{"formula": "Au3Ag7In2", "sg": "P3m1", "xc": "r2SCAN+SOC", "density of states within about 0.4 eV of the Fermi level [states/eV per atom]": 0.310}